Compound	Space group	System	Theory	Remark	Result
Ti1 W4	#87	-	r²SCAN	-	average volume per atom 15.8 Å³ per atom
Co1 P1 Ta4	#97	V_P^{×}, periodic cell with 24 atoms	SCAN+rVV10	-	DOS near E_F (about ±0.4 eV) 0.831 states/eV per atom
Be1 Cu2 Se4 Si1	#121	Sb_Se, 1-in-16 replacement	HSE06	-	calculated gap between the highest occupied and lowest unoccupied levels 0.000 eV
ordered Al0.8In0.2P0.4Sb0.6	#44	-	PBEsol	-	average electron effective mass 0.39 mₑ
Heusler MnCo2Si	-	Sc_Co, 1-in-16 replacement	HSE06	-	DOS near E_F (about ±0.4 eV) 0.268 states/eV per atom; spin polarisation near the Fermi level 12.80 %; total spin moment m_s of the cell 40.7 μB; highest spin moment of any atom 3.546 μB
Ag3 Bi4 Pd8 Y1	#139	-	r²SCAN	-	ΔE_f -0.26 eV per atom
Cs1 O8 Rb1 Se2 Sr1	#160	-	mBEEF	doubtful: it includes the strain energy of another functional's geometry	mixing enthalpy with respect to R-3m Rb2SrSe2O8 and R-3m Cs2SrSe2O8 3.518 meV per atom
CsIO3	Pmn21	-	SevenNet-0 (machine-learned potential)	-	bulk modulus B 17 GPa